Computed values

Calculations on B9C2N9 (R3m) with r2SCAN meta-GGA yield a net moment of 0.00 μB/atom.